gaseous MoF(NH2)⁻, quartet, anion of: amidofluoromolybdenum by PBE0-D3(BJ)//ωB97X-D3(BJ) (remark: a ground state's spin is unsure) → E(sextet) − E(quartet) -0.04 eV
zinc telluride (F4̄3m), interstitial hydrogen at a coherent (111) twin boundary, a rotation twin, charge +1 by r2SCAN → Bader charge of H at the lowest-energy site in the fault -0.24 e, dNN(H), lowest-energy fault site 1.687 angstrom, Bader charge of H far from the fault -0.24 e, nearest-neighbor distance of H far from the fault 1.685 angstrom